Calculated properties

HSE06 on r2SCAN+rVV10 geometries run on rock salt ZnO with Hf on 2.08% of the cation sites and compensating vacancies on 2.08% of the cation sites, stress-free, one quasi-random Zn46HfO48 cell (remark: this method missed its lab check) finished: computed band gap (counting any defect levels) = 2.8 eV
HSE06 on r2SCAN+rVV10 geometries run on wurtzite AlN with Mg on 8.33% of the cation sites and Ti on 8.33% of the cation sites, (0001) film at +3% biaxial strain, one quasi-random Al40Mg4Ti4N48 cell, uniform polarization reversal through the layered hexagonal structure finished: computed band gap (at the transition state) = 2.3 eV
HSE run on P42/nmc-phase Hf0.5Zr0.5O2 whose cation sites are 3.12% Y and whose anion sites are 1.56% F, stress-free, one quasi-random Zr16Hf15YO63F cell (remark: not checked against measurements) finished: computed band gap (counting any defect levels) = 6.0 eV
HSE06 on r2SCAN+rVV10 geometries run on polar orthorhombic (Pca21) HfO2 with Gd on 12.5% of the cation sites and F on 6.25% of the anion sites, stress-free, one quasi-random Hf28Gd4O60F4 cell, uniform polarization reversal through the tetragonal structure (remark: 4f levels left out) finished: computed band gap (at the transition state) = 6.2 eV
HSE06 on r2SCAN+rVV10 geometries run on polar orthorhombic Hf0.5Zr0.5O2 (space group 29) with cation-site Ba at 6.25% and compensating O vacancies on 3.12% of the O sublattice, clamped to the polar phase's (111) plane at -2% biaxial strain, in its own lowest orientation, one quasi-random Hf15Zr15Ba2O62 cell (remark: not checked against measurements) finished: computed band gap (counting any defect levels) = 5.4 eV
rev-vdW-DF2 with spin-orbit coupling run on ZrSSe (Se-Zr-S from the bottom) on ZrS2 bilayer with both layers on AbC sites, sites lettered from the bottom, anions in capitals, strained to a common lattice (remark: not checked against measurements) finished: computed band gap = 0.4 eV
HSE06 on r2SCAN+rVV10 geometries run on Bi/Sc co-doped SrTiO3 perovskite (1 Bi replacing Sr and 1 Sc replacing Ti per 8 f.u.), one quasi-random cell, stress-free, space group R3 (remark: not checked against measurements) finished: computed band gap = 3.9 eV
HSE06 on r2SCAN+rVV10 geometries run on MgBr2 on HfSe2 (antiparallel heterobilayer, AbC BaC stacking), sites lettered from the bottom, anions in capitals, strained to a common lattice (remark: not checked against measurements) finished: computed band gap = 1.4 eV
HSE06 on r2SCAN+rVV10 geometries run on rutile-type TiO2 with 1 La on the Ti sublattice and 1 Cl on the O sublattice per 16-formula-unit cell, lowest arrangement found, stress-free, space group Cm (remark: not checked against measurements; the rutile cell can't hold a distortion that may lower it; its symmetry isn't settled) finished: computed band gap = 3.7 eV
HSE06 on r2SCAN+rVV10 geometries run on Pca2₁ ZrO2 with Ca on 3.12% and Nb on 6.25% of the cation sites, stress-free, one quasi-random Zr29Nb2CaO64 cell, lowest unconstrained path found for polarization reversal in 32 formula units finished: computed band gap (at the transition state) = 4.8 eV
GGA-PBEsol run on monoclinic (P21/c) ZrO2 with Al on 6.25% of the cation sites and Ta on 6.25% of the cation sites, clamped to the polar phase's (001) plane at +2% biaxial strain, in its own lowest orientation, one quasi-random Zr28Al2Ta2O64 cell (remark: not checked against measurements) finished: computed band gap (counting any defect levels) = 3.5 eV
r²SCAN run on layered hexagonal (held flat) ZnO with Ca on 8.33% of the cation sites, clamped to the wurtzite phase's (0001) plane at 0% biaxial strain, one quasi-random Zn44Ca4O48 cell (remark: the same calculation in HSE06 missed its lab check) finished: computed band gap (counting any defect levels) = 1.7 eV
DD-PBE0 on r2SCAN+rVV10 geometries run on rock-salt-structured CaO with Ca-site Mg substitution (4 in 16 f.u.), one quasi-random cell, stress-free, space group Cm (remark: not checked against measurements) finished: computed band gap = 6.6 eV
HSE06 on r2SCAN+rVV10 geometries run on perovskite BaZrO3 supercell of 8 formula units with 1 Zr replaced by Ca and 1 O removed, lowest arrangement found, stress-free, space group Pm (remark: not checked against measurements) finished: computed band gap = 4.2 eV
r2SCAN+rVV10 run on antipolar Pbca-ZrO2 with 3.12% of the host cations replaced by beryllium and 1.56% of the oxygen sites left vacant to compensate, clamped to the polar phase's (001) plane at +2% biaxial strain, in its own lowest orientation, one quasi-random Zr31BeO63 cell (remark: not checked against measurements) finished: computed band gap (counting any defect levels) = 4.2 eV
HSE06 on r2SCAN+rVV10 geometries run on antipolar orthorhombic (Pbca) HfO2 with La on 6.25% of the cation sites and Nb on 6.25% of the cation sites, clamped to the polar phase's (001) plane at 0% biaxial strain, in its own lowest orientation, one quasi-random Hf28La2Nb2O64 cell (remark: not checked against measurements) finished: computed band gap (counting any defect levels) = 4.5 eV
HSE06 on r2SCAN+rVV10 geometries run on AlN in the NaCl (B1) structure containing 37.5% magnesium and 12.5% tungsten on the metal sites, stress-free, one quasi-random Al24Mg18W6N48 cell (remark: this method missed its lab check) finished: computed band gap (counting any defect levels) = 1.8 eV
r2SCAN+rVV10 run on planar-constrained hexagonal h-Al0.75Sc0.25N with 8.33% of the cations replaced by Zn and 8.33% by Hf, stress-free, one quasi-random Al28Sc12Hf4Zn4N48 cell (remark: the same calculation in HSE06 missed its lab check) finished: computed band gap (counting any defect levels) = 1.7 eV
HSE06 on r2SCAN+rVV10 geometries run on parallel bilayer of H-WTe2 on ZrS2 in AbC BcB stacking, sites lettered from the bottom, anions in capitals, strained to a common lattice (remark: not checked against measurements; rough, as the gap is nearly or fully closed) finished: computed band gap = 0.0 eV
HSE06 on r2SCAN+rVV10 geometries run on BaTiO3 (perovskite, 8 f.u. cell, 1 C in place of Ti), stress-free, space group R3m (remark: not checked against measurements; functionals give different forms of the perovskite cell) finished: computed band gap = 4.0 eV
HSE06 on r2SCAN+rVV10 geometries run on zb-AlN:Sr,Hf with Sr on 16.7% and Hf on 16.7% of cation sites, stress-free, one quasi-random Al32Sr8Hf8N48 cell (remark: this method missed its lab check) finished: computed band gap (counting any defect levels) = 2.9 eV
rev-vdW-DF2 with spin-orbit coupling run on parallel-stacked bilayer MoSi2N4 (AbBcBbA BcCaCcB), at +4% biaxial strain, sites lettered from the bottom, anions in capitals (remark: not checked against measurements) finished: computed band gap = 0.8 eV
DFT-LDA run on polar orthorhombic (Pca21) HfO2 with La on 12.5% of the cation sites and compensating vacancies on 3.12% of the O sites, clamped to the polar phase's (001) plane at 0% biaxial strain, in its own lowest orientation, one quasi-random Hf28La4O62 cell (remark: not checked against measurements) finished: computed band gap (counting any defect levels) = 3.8 eV
HSE06 on r2SCAN+rVV10 geometries run on Mn-doped wurtzite ZnO with Mn on 16.7% of cation sites, stress-free, one quasi-random Zn40Mn8O48 cell, uniform polarization reversal through the layered hexagonal structure (remark: a structure has almost no gap, so the k-mesh may be too coarse; an electronic state is unsure) finished: computed band gap (at the transition state) = 0.9 eV
r2SCAN+rVV10 run on antipolar Pbca-ZrO2 with 6.25% of the host cations replaced by indium and 1.56% of the oxygen sites left vacant to compensate, clamped to the polar phase's (111) plane at -2% biaxial strain, in its own lowest orientation, one quasi-random Zr30In2O63 cell (remark: not checked against measurements) finished: computed band gap (counting any defect levels) = 3.7 eV
HSE06 on r2SCAN+rVV10 geometries run on wurtzite-type GaN with calcium substituted on 8.33% and hafnium on 8.33% of the cation sites, (0001) film at 0% biaxial strain, one quasi-random Ga40Ca4Hf4N48 cell, lowest unconstrained path found for polarization reversal in 48 formula units finished: computed band gap (at the transition state) = 2.9 eV
HSE06 on r2SCAN+rVV10 geometries run on perovskite BaTiO3 with 1 Al substituting for Ti and 1 H interstitial per 8 formula units, lowest arrangement found, stress-free, space group P1 (remark: not checked against measurements) finished: computed band gap = 3.5 eV
GGA-PBEsol run on 2D Al2Se3 monolayer of the α-In2Se3 structure type, relaxed from a polar start, fourfold metal below and sixfold above (remark: not checked against measurements; another form is lower than the polar one) finished: computed band gap = 1.6 eV
HSE run on polar orthorhombic (Pca21) HfO2 with Li on 6.25% of the cation sites and compensating vacancies on 4.69% of the O sites, stress-free, one quasi-random Hf30Li2O61 cell (remark: not checked against measurements) finished: computed band gap (counting any defect levels) = 5.7 eV
HSE06 on r2SCAN+rVV10 geometries run on HfSSe (S-Hf-Se from the bottom) on ZrS2 bilayer with both layers on AbC sites, sites lettered from the bottom, anions in capitals, strained to a common lattice (remark: not checked against measurements) finished: computed band gap = 1.3 eV
GGA-PBEsol run on HfO2 with the monoclinic P21/c structure and dual cation substitution by Sr (3.12%) and W (3.12%), stress-free, one quasi-random Hf30SrWO64 cell (remark: not checked against measurements) finished: computed band gap (counting any defect levels) = 2.3 eV
rev-vdW-DF2 run on a bilayer of PtSSe (S-Pt-Se from the bottom) on GaS in AbbA CaB stacking, sites lettered from the bottom, anions in capitals, strained to a common lattice (remark: not checked against measurements) finished: computed band gap = 1.1 eV